Calculated properties

We ran r2SCAN meta-GGA on ordered K0.5Na0.5LaSn2O6 [Pmm2, #25] (remark: doubtful: it includes the strain energy of another functional's geometry) and found that its mixing enthalpy with respect to Amm2 KLaSn2O6 and Amm2 NaLaSn2O6 is 0.309 meV/atom.